r²SCAN predicts that Rb3TeF8 [I-42m, #121] has a nearest neighbours (Te–F) of 2.07 Å and a nearest neighbours (Rb–F) of 2.75 Å. r²SCAN gives AgBeF3 [C2/c, #15] a formation energy of -2.57 eV/atom. r²SCAN predicts that La2Pt2Ge [Immm, #71] has a states at Fermi level with spin-orbit coupling of 0.30 per eV per atom. r²SCAN predicts that Y3IrPdAgIn3 [P-6, #174] has an interband ε2 (0.5 eV) of 46, an interband ε2 (0.75 eV) of 30, an interband ε2 (1 eV) of 20, an interband ε2 (1.25 eV) of 32, an interband ε2 (1.5 eV) of 26 and an interband ε2 (2 eV) of 19. r²SCAN + spin-orbit coupling predicts that CsLi2Br3 [Immm, #71] has a valence spin splitting of 0.00 meV, a valence spin splitting coefficient α of 0.00 eV Å, a conduction spin splitting of 0.00 meV and a conduction spin splitting coefficient α of 0.00 eV Å. r²SCAN gives Zr2VFe5B2 [P4/mbm, #127] a volume of 11.8 Å³/atom. r²SCAN predicts that MgPtIn [F-43m, #216] has a states at Fermi level with spin-orbit coupling of 0.43 per eV per atom. r²SCAN predicts that CaAg2Sn2 [I4/mmm, #139] has an interband ε2 (0.5 eV) of 26, an interband ε2 (0.75 eV) of 22, an interband ε2 (1 eV) of 18, an interband ε2 (1.25 eV) of 11, an interband ε2 (1.5 eV) of 9.9 and an interband ε2 (2 eV) of 12. r²SCAN+rVV10 gives C8H13NO3S [P21, #4] a theoretical least direct gap of 5.45 eV. r²SCAN predicts that Y2ScMg [Imm2, #44] has a volume of 28.4 Å³/atom. r²SCAN predicts that ZrTi2Pd3 [P4/mmm, #123] has an absorption of a small sphere in water (400 to 700 nm) of 21 μm²/μm³ and an absorption of a small sphere in water (700 to 1350 nm) of 4.7 μm²/μm³. r²SCAN predicts that ZrNi4Au [F-43m, #216] has an interband ε2 (3 eV) of 15 and an interband ε2 (5 eV) of 8.8. r²SCAN+rVV10 predicts that La3SbSe2 [P-3m1, #164] has a formation energy of -2.02 eV/atom. r²SCAN predicts that Yb2Ni12P7 [P-6, #174] has a plasma frequency of 2.20 eV, a rms Fermi velocity of 1.69 ×10⁵ m/s, a resistivity times mean free path of 18.7 ×10⁻¹⁶ Ω m², a lowest plasma frequency of 1.70 eV, a highest plasma frequency of 2.95 eV and a resistivity times mean free path along best axis of 11.2 ×10⁻¹⁶ Ω m². r²SCAN gives ErOsB4 [Pbam, #55] a states at the Fermi level per eV per atom of its element (Er 5d) of 0.14, a states at the Fermi level per eV per atom of its element (Os 5d) of 0.35 and a states at the Fermi level per eV per atom of its element (B 2p) of 0.072. r²SCAN+U+rVV10 predicts that UTiI6 [C2/m, #12] has a bulk over shear modulus of 1.69, a longitudinal sound speed of 2.00 km/s, a transverse sound speed of 1.15 km/s, a mean sound speed of 1.28 km/s, a Debye temperature of 110 K and a minimum lattice thermal conductivity of 0.20 W/(m K).